## non-crystalline In–Ga–Zn oxide with [In]:[Ga]:[Zn] = 3:2:1, In atom (neighbours O at 2.07, 2.12, 2.17 and 2.22 Å; H at 1.94 Å; nearest metal In at 3.25 Å; 1.94 Å from the defect) at an O vacancy holding one H (charge 0; as H on metal; the missing O was bonded to 2 In, 1 Ga and 1 Zn; nearest metals Zn at 1.9 Å, Ga at 2.0 Å, In at 2.5 Å, In at 3.0 Å and In at 3.6 Å)
LAK on r2SCAN geometries results
remark: a learned potential made the glass; it may ionize in a larger cell; this form is never the stable one in HSE06
l = 0 component of the spin population in the atom's PAW augmentation sphere: 0.017 electrons
atomic p spin population (PAW sphere): 0.017 electrons
d-orbital spin population in the atom's PAW sphere: 0.003 electrons

## low-density amorphous InGaZnO4 (4.75 g/cm³), O atom (neighbours Zn at 1.88 Å (which has 3 O), Zn at 1.95 Å (4 O), In at 2.10 Å (3 O); 4.09 Å from the defect) at an O vacancy holding one H (charge 0; as H on metal; the missing O was bonded to 2 In and 1 Zn; nearest metals In at 2.1 Å, Zn at 2.2 Å, In at 2.4 Å, Ga at 3.1 Å and Ga at 3.8 Å)
DFT-r2SCAN results
remark: a learned potential made the glass; it may ionize in a larger cell; this form is never the stable one in HSE06
l = 0 component of the spin population in the atom's PAW augmentation sphere: 0.011 electrons
atomic p spin population (PAW sphere): 0.070 electrons

## non-crystalline In–Ga–Zn oxide with [In]:[Ga]:[Zn] = 1:1:2, Zn atom (neighbours O at 1.91, 2.01 and 2.06 Å; H at 1.63 Å; nearest metal Zn at 2.78 Å; 1.63 Å from the defect) at an O vacancy holding one H (charge 0; as H on metal; the missing O was bonded to 1 In and 2 Zn; nearest metals Zn at 1.7 Å, Zn at 2.0 Å, In at 2.3 Å, Zn at 3.0 Å and Zn at 3.1 Å)
HSE06 on r2SCAN geometries results
remark: a learned potential made the glass; this form is never the stable one in HSE06
l = 0 component of the spin population in the atom's PAW augmentation sphere: 0.003 electrons
atomic p spin population (PAW sphere): 0.005 electrons
d-orbital spin population in the atom's PAW sphere: 0.000 electrons

## amorphous In-Ga-Zn oxide (In:Ga:Zn = 1:4:1), Ga atom (neighbours O at 1.84, 1.94, 2.00 and 2.06 Å; H at 1.57 Å; nearest metal Ga at 2.92 Å; 1.57 Å from the defect) at an O vacancy with one H 2.3 Å away (charge 0; as H on metal; the missing O was bonded to 1 In and 2 Ga; the metals nearest to the vacant site are Ga at 1.7 Å, Ga at 2.0 Å, In at 2.2 Å, Zn at 3.1 Å and Ga at 3.2 Å)
DFT-r2SCAN results
remark: a learned potential made the glass; this form is never the stable one in HSE06
l = 0 component of the spin population in the atom's PAW augmentation sphere: -0.005 electrons
atomic p spin population (PAW sphere): 0.005 electrons
d-orbital spin population in the atom's PAW sphere: 0.011 electrons

## amorphous Ga2O3, Ga atom (neighbours O at 1.79, 1.86, 1.90 and 1.91 Å; nearest metal Ga at 3.10 Å; 6.5 Å from the defect) at an O vacancy holding one H (charge 0; as H on metal; the missing O was bonded to 3 Ga; nearest metals Ga at 1.5 Å, Ga at 2.0 Å, Ga at 3.0 Å, Ga at 3.2 Å and Ga at 3.3 Å)
LAK on r2SCAN geometries results
remark: a learned potential made the glass; this form is never the stable one in HSE06
l = 0 component of the spin population in the atom's PAW augmentation sphere: 0.009 electrons
atomic p spin population (PAW sphere): 0.009 electrons
d-orbital spin population in the atom's PAW sphere: 0.001 electrons

## a-Ga-Zn-O (cation ratio Ga:Zn = 2:1), Ga atom (neighbours O at 1.84, 1.86 and 1.87 Å; H at 1.60 Å; nearest metal Zn at 3.06 Å; 1.6 Å from the defect) at an O vacancy holding one H (charge 0; as H on metal; the missing O was bonded to 2 Ga and 1 Zn; nearest metals Ga at 1.8 Å, Ga at 2.0 Å, Zn at 2.4 Å, Ga at 3.6 Å and Ga at 3.6 Å)
HSE06 on r2SCAN geometries results
remark: a learned potential made the glass; it may ionize in a larger cell; this form is never the stable one in HSE06
l = 0 component of the spin population in the atom's PAW augmentation sphere: 0.036 electrons
atomic p spin population (PAW sphere): 0.032 electrons
d-orbital spin population in the atom's PAW sphere: 0.002 electrons

## a-Ga-Zn-O (cation ratio Ga:Zn = 1:2), Ga atom (neighbours O at 1.88, 1.91, 1.91, 1.98 and 2.01 Å; nearest metal Zn at 2.83 Å; 4.62 Å from the defect) at an O vacancy (charge +1; the missing O was bonded to 3 Ga and 1 Zn; nearest metals Ga at 1.7 Å, Ga at 1.9 Å, Ga at 2.3 Å, Zn at 2.4 Å and Ga at 3.1 Å)
HSE06 on r2SCAN geometries results
remark: a learned potential made the glass; this form is never the stable one in HSE06
l = 0 component of the spin population in the atom's PAW augmentation sphere: 0.002 electrons
atomic p spin population (PAW sphere): 0.003 electrons
d-orbital spin population in the atom's PAW sphere: 0.002 electrons

## non-crystalline In–Ga–Zn oxide with [In]:[Ga]:[Zn] = 1:2:1, Ga atom (neighbours O at 1.84, 1.92 and 1.93 Å; nearest metal Ga at 2.85 Å; 3.09 Å from the defect) with the most spin in its sphere at an O vacancy holding one H (charge 0; as H on metal; the missing O was bonded to 1 In and 2 Ga; nearest metals Ga at 1.8 Å, Ga at 2.3 Å, Ga at 3.1 Å, In at 3.4 Å and Ga at 3.5 Å)
HSE06 on r2SCAN geometries results
remark: a learned potential made the glass; this form is never the stable one in HSE06
l = 0 component of the spin population in the atom's PAW augmentation sphere: 0.212 electrons
atomic p spin population (PAW sphere): 0.134 electrons
d-orbital spin population in the atom's PAW sphere: 0.004 electrons